Computed values

Within r²SCAN+rVV10, cubic As1 N1 Sr3 in #221 is found to have a formation energy per atom of -1.1 eV/atom.
tetragonal Cu2 Hf1 Te4 Zn1 in #121 was studied in r²SCAN+D4, where its formation energy per atom equals -0.4 eV/atom.